First-principles data

1. Hg₃Cd₄O₆(OH)Cl [C2/m], (001) surface: r2SCAN+rVV10 (remark: the crystal distorts in a learned potential) ionization energy (IE) calculated with a semilocal XC functional 7.91 eV, electron affinity (semilocal DFT) 6.85 eV
2. NiTiF8 [Pmmn], (001) surface: r2SCAN+rVV10 ionization energy (IE) calculated with a semilocal XC functional 10.13 eV, electron affinity (semilocal DFT) 8.51 eV